Simulation summary

## (010) YF<sub>3</sub> surface, ligand transfer F* + SiHCl(CH3)2 → Cl* + SiHF(CH3)2, which hands Cl to a top Y atom (originally bonded to 8 F), 1.66 nm² surface cell
r2SCAN+rVV10 results
length of the Cl–Y bond formed in the reaction, in the product geometry: 2.73 angstrom